Ag5Cu4 [Fmmm], (010) surface, 8.1 Å film / PET-MAD-S 1.6 (machine-learned potential) / surface energy: 1.22 J m⁻²
La2Sb(001) surface [No. 129], 9.0 Å thick film / r2SCAN / surface energy: 0.69 J m⁻²
LaIr2SnSb(100) surface [No. 129], 4.4 Å thick film / r2SCAN / surface energy: 0.88 J m⁻²
NaAlPo2(101) surface [No. 140], 10.7 Å thick film / PBEsol / surface energy: 0.40 J m⁻²
Cs2GeCl4Br2(101) surface [No. 139], 11.9 Å thick film / r2SCAN / surface energy: 0.09 J m⁻²
Mg2STe [R3m], (11-20) surface, 12.8 Å film / r²SCAN+D4+SOC (remark: doubtful: it includes the strain energy of another functional's geometry) / surface energy: 0.42 J m⁻²
Ga2PAs [P21/m], (010) surface, 9.8 Å film / MS-B86bl (remark: doubtful: it includes the strain energy of another functional's geometry) / surface energy: 0.69 J m⁻²
Pd2P(311) surface [No. 225], 8.5 Å thick film / PBEsol / surface energy: 1.31 J m⁻²
NpPd2Ge2(100) surface [No. 139], 6.2 Å thick film / r2SCAN (remark: doubtful: it includes the strain energy of another functional's geometry) / surface energy: 1.29 J m⁻²
ZrNbRuC [P-6m2], (11-20) surface, 4.7 Å film / HSE12s (remark: doubtful: it includes the strain energy of another functional's geometry) / surface energy: 2.43 J m⁻²
La3Ni2Ge2(100) surface [No. 71], 8.5 Å thick film / HSE06 (remark: doubtful: it includes the strain energy of another functional's geometry) / surface energy: 1.14 J m⁻²
MgYPdAu(110) surface [No. 216], 4.8 Å thick film / rMS-RPBEl (remark: doubtful: it includes the strain energy of another functional's geometry) / surface energy: 0.92 J m⁻²
HfZr4Zn(110) surface [No. 123], 6.6 Å thick film / PBEsol / surface energy: 1.68 J m⁻²
BaSr2Ca3(110) surface [No. 123], 6.5 Å thick film / r2SCAN (remark: doubtful: the cells may differ in a second way, such as a distortion that only some of them made, so their differences needn't come from the stated change) / surface energy: 0.38 J m⁻²
Ba2AuCu(11-20) surface [No. 160], 4.5 Å thick film / HSE06 (remark: doubtful: it includes the strain energy of another functional's geometry) / surface energy: 0.49 J m⁻²
ScPtNiGa(10-10) surface [No. 186], 7.2 Å thick film / HISS+SOC (remark: doubtful: it includes the strain energy of another functional's geometry) / surface energy: 2.08 J m⁻²